DFT results

| crystal | symmetry | functional | DOS within ~0.4 eV of E$_{F}$ [states/eV per atom] |
|---|---|---|---|
| Nb$_{6}$CN$_{2}$ | P$\bar{3}$m1 | r2SCAN | 0.401 |